DFT results

We ran DFT (LDA) on a (001)-oriented surface of Ir4Rh3 intermetallic [I4/mmm] (film thickness 13.3 Å) and found that its density of states N(E) averaged over approximately E_F ± 0.2 eV is 1.093 states/eV per atom. When neutral V_Mg (site 2 of 2) in magnesium titanium hydride Mg7TiH16 [Fm-3m] (supercell size: 24 atoms) is calculated with DFT (r2SCAN) (remark: doubtful), the spin polarization ratio near the Fermi energy is 50.04 %. We ran MACE-MPA-0 (machine-learned potential) on Ca_Zr in zirconium oxide ZrO2 [P4_2/nmc] (1 out of 16) and found that its substitution energy is 4.6 eV. We ran DFT-PBEsol on Lu_Sr in strontium vanadium niobium oxide Sr2VNbO6 [C2/m] (1 out of 6) and found that its cell parameter a is 9.561 Å, its cell length b is 5.558 Å, its c-axis lattice parameter is 5.547 Å, its mean dopant–neighbour distance over the 12 closest atoms is 2.719 Å and its ΔV_atom/V_atom is -0.182 %. When Lu2O7Si2 [P2_1/c] is calculated with DFT-PBEsol, the Debye temperature from elastic constants is 477.1 K. When Nb_Ta in MgTaRh2 intermetallic [P4/mmm] (1 out of 8) is calculated with DFT (r2SCAN), the substitution energy is -0.1 eV. We ran DFT (r2SCAN) on Au4CuInSn6 [R3] and found that its cell parameter a is 7.658 Å and its c-axis lattice parameter is 16.45 Å. When Au5Ag2 intermetallic [P-1] is calculated with GAM, the density of states N(E) averaged over approximately E_F ± 0.4 eV is 0.265 states/eV per atom. We ran DFT (r2SCAN) on Rh_Bi in Bi-I (1 out of 32) and found that its cell parameter a is 4.480 Å, its c-axis lattice parameter is 12.21 Å, its mean dopant–neighbour distance over the 6 closest atoms is 2.885 Å and its ΔV_atom/V_atom is -3.844 %. When the tin platinum oxide SnPtO4 [Cmmm] is calculated with MACE-MPA-0 (machine-learned potential), the G_H is 71.98 GPa, the E_Hill is 189.8 GPa, the ν (Hill average) is 0.318, the longitudinal acoustic velocity (polycrystalline average) is 5.578 km/s, the isotropic aggregate V_S is 2.880 km/s and the Debye temperature from elastic constants is 418.8 K. When a (10-10)-oriented surface of Mg5Zn intermetallic [R32] (film thickness 4.6 Å) is calculated with hybrid DFT (HSE06), the density of states N(E) averaged over approximately E_F ± 0.2 eV is 0.489 states/eV per atom. We ran r²SCAN+rVV10 on Pb_Ge in orthorhombic CuGeO3 (1 out of 8) (remark: not the ground state; doubtful: it includes the strain energy of another functional's geometry) and found that its substitution energy is 3.5 eV. We ran r²SCAN+SOC on As_Se in Nb2Pt3S8Se2 [P-3m1] (1 out of 6) and found that its density of states N(E) averaged over approximately E_F ± 0.4 eV is 0.334 states/eV per atom. We ran v2-sregTM on a (110)-oriented surface of ordered Si1.5Ge0.5C [Pmn2_1] (film thickness 8.9 Å) and found that its density of states N(E) averaged over approximately E_F ± 0.2 eV is 0.183 states/eV per atom. We ran DFT (r2SCAN) on neutral V_P (site 4 of 4) in indium gallium phosphide In2GaP3 [P-4m2] (supercell size: 24 atoms) and found that its calculated largest gap near E_F is 0.686 eV and its calculated HOMO-LUMO energy gap ΔE_HL is 0.000 eV. We ran N12 on MgTi3Co4 intermetallic [R-3m] and found that its density of states N(E) averaged over approximately E_F ± 0.4 eV is 0.815 states/eV per atom, its spin polarization ratio near the Fermi energy is 20.28 % and its maximum spin magnetic moment on a single atom is 0.695 μB.